First-principles data

TaCuZn2 in P4mm, (110) surface, 4.0 Å film; PBEsol; calculated energy gap: 0.0 eV
Sc3MoN4 in #13; PBEsol; formation enthalpy: -1.7 eV atom⁻¹
ordered Cd0.2Zn0.8Se0.8Te0.2 in #5; PBEsol; electron band mass: 0.08 m₀
Co5Ni4Cu2Ag in #8; EAM (force field); Voigt–Reuss–Hill shear modulus: 54.09 GPa; E_Hill: 144.1 GPa; highest phonon frequency at q = 0 for the cell used in the calculation: 301.4 cm-1; Poisson's ratio from the Hill-averaged bulk and shear moduli: 0.332; polycrystalline longitudinal sound velocity: 4.899 km s⁻¹; aggregate shear-wave velocity VS: 2.456 km s⁻¹
chalcopyrite zinc tin arsenide, Se incorporated on the As sublattice, 1 of 16 replaced; HSE06 (remark: doubtful: it includes the strain energy of another functional's geometry); energy of substitution: 0.4 eV
Ni7Cu3 in #12, (100) face, 12.3-Å-thick slab; HSE06; magnetic moment per atom: 0.6 μB/atom
RhNiCu4 in #123, (110) face, 5.4-Å-thick slab; mBEEF (remark: doubtful: it includes the strain energy of another functional's geometry); surface energy per unit area: 1.7 J/m2
BaSnS3 in #62, (001) face, 21.8-Å-thick slab; r2SCAN+D3(BJ); EA: 3.7 eV
Ba4Mg4AsP3O2 in #38; HSE06; calculated energy gap: 1.0 eV
K2HfH2F4 in #38; r2SCAN (remark: doubtful: the cell and its end members may not have kept one structure); ΔH_mix relative to K2HfH6 (P-62m) and K2HfF6 (P-62m): 8.446 meV per atom
Na3AgAl2B2S8 in #5; PBEsol; density: 2.803 g/cm3; ⟨dNN⟩: 2.159 Å; length of lattice vector a: 8.493 Å; cell length b: 8.350 Å; cell parameter along the c axis: 8.502 Å; angle β between the conventional lattice vectors a and c: 90.10 °
ZrTiSi in P4/nmm; r2SCAN; volume: 18 Å^3/atom